Task: estimate the TM result for ScIn3S6 (R32, rhombohedral) (R32-type order, 50% pairs of dissimilar atoms) (remark: doubtful: it includes the strain energy of another functional's geometry).
Answer: ΔE relative to the R3 configuration 2.391 meV/atom

Q: What does DFT-LDA give for TiZrSnS6 (R-3, rhombohedral) (R-3-type order, 100% pairs of dissimilar atoms) (remark: doubtful: it includes the strain energy of another functional's geometry)?
A: The ΔE relative to the R3 configuration is -0.019 meV/atom.